## Cu self-diffusion along the Σ5 (001) twist grain boundary in fcc Cu
RPBE results
remark: the same calculation in r2SCAN missed its lab check
Q ∥ [310] (incl. any defect formation): 0.68 eV
Q ∥ [-130] (incl. any defect formation): 0.70 eV
change in diffusion activation energy from bulk to boundary (direction of lowest activation energy): -1.01 eV

## S diffusion along the Σ11 (113)[1-10] symmetric tilt grain boundary in fcc Rh
RPBE results
remark: the same calculation in r2SCAN missed its lab check
Q ∥ [1-10] (incl. any defect formation): 1.72 eV
Q ∥ [33-2] (incl. any defect formation): 2.00 eV
change in diffusion activation energy from bulk to boundary (direction of lowest activation energy): -0.35 eV
E_a,gb(min) − E_a,bulk + ΔE_seg: -0.99 eV